Calculated properties

transition-state theory on optB88-vdW//r2SCAN+rVV10 (no better than guessing on published processes) predicts that the initial uptake of bis(cyclopentadienyl)ruthenium after the inhibitor pyridine (100 Pa; a layer with a one-molecule gap in each cell wherever it stays) on bare TiN(100) versus amorphous Si3N4 with 4.3 NH2 and 4.3 NH per nm² (precursor at 10 Pa) (remark: r2SCAN+rVV10 missed its lab check on sticking probabilities; first steps on ideal surfaces, not a film's selectivity; one patch of a glass that a learned potential made; the limits are for a further step that takes 1 s or no time; the slab has a lower form; this approach missed its lab check on selectivity; uptake on TiN(100) is rough) has a lower bound on log10 of the TiN(100):Si₃N₄ uptake-rate ratio at 150 °C of -9.6, a lower bound on log10 of the TiN(100):Si₃N₄ uptake-rate ratio at 250 °C of -10.0, a lower bound on log10 of the TiN(100):Si₃N₄ uptake-rate ratio at 350 °C of -8.9, an upper limit of the common logarithm of the ratio of the uptake rate on the (100) surface of TiN to that on Si₃N₄ at 150 °C of 0.8, an upper limit of the common logarithm of the ratio of the uptake rate on the (100) surface of TiN to that on Si₃N₄ at 250 °C of 0.8 and an upper limit of the common logarithm of the ratio of the uptake rate on the (100) surface of TiN to that on Si₃N₄ at 350 °C of 0.8.